compound; symmetry; method; calculated bandgap energy [eV]; lab value
cubic SrPo; Fm-3m; HSE; 2.26; -
orthorhombic VInO₄; -; DD-RSH-CAM with spin-orbit coupling; 6.37; -
tetragonal SnAg₄Li₄; I4/mmm; r2SCAN+rVV10; 0.00; -
monoclinic Al₂Zn₂S₅; C2; r²SCAN; 3.52; -
zeolite ABW-type LiZnAsO₄·H₂O; -; r2SCANh; 5.04; -
orthorhombic Zr₂Ca₃O₇; Cmc2₁; G0W0 with spin-orbit coupling; 6.33; -
monoclinic Zr₂Hf₅N₂; C2/m; r²SCAN; 0.00; -
SrGa2As2O7; Pnma; HSE; 4.44; -
YAlO3; Pnma; DD-RSH-CAM with spin-orbit coupling; 8.83; -
SrSn3Te4; P4/mmm; HSE; 0.53; -
CuIn3Se5; P1; HSE; 1.18; CuIn3Se5 (phase not stated): band gap 1.23 eV
monoclinic GaSiO₃; P2₁; GGA-PBEsol; 0.66; -